crystal	symmetry	theory	⟨d⟩ from the Ti site to its 10 NNs [Å]
Pt2PdTiSi4	Pm	PBE	2.702